Calculated properties

We ran HISS on a (100)-oriented Pb₂CdS₃ surface (Imm2) (film thickness 8.4 Å) and found that its ionization energy is 5.44 eV.

When a (11-20)-oriented ordered CdS₀.₈Se₀.₂ surface (R-3m) (film thickness 7.7 Å) is calculated with vdW-DF, the ionization energy is 5.15 eV.